Within r²SCAN+rVV10, Y5GeTe5 (C2/m) is found to have a n(Y 4d) per atom summed over filled states of 2.0, a n(Ge 4s) per atom summed over filled states of 1.4, an occupied Ge 4s band center relative to the Fermi level of -8.41 eV, a n(Ge 4p) per atom summed over filled states of 3.3, an occupied Ge 4p band center relative to the Fermi level of -1.95 eV and a n(Te 5s) per atom summed over filled states of 1.7.